| Crystal | System | Method | Remark | Mean F-Ga ICOHP (added F bonded to 2 Ga, with at least one of those over 0.6 Å above it) [eV] | Mean F-Ga bond order ICOBI (added F bonded to 2 Ga, with at least one of those over 0.6 Å above it) |
|---|---|---|---|---|---|
| GaN(0001) slab with F at three per four uppermost Ga atoms, after 2.9 N per nm² were each swapped for 3 F | 1.05 nm² supercell | r2SCAN+rVV10 | a rebuilt layer, which a real surface needn't reach; from a provisional projection; the polar slab has an unscreened field | -4.30 | 0.37 |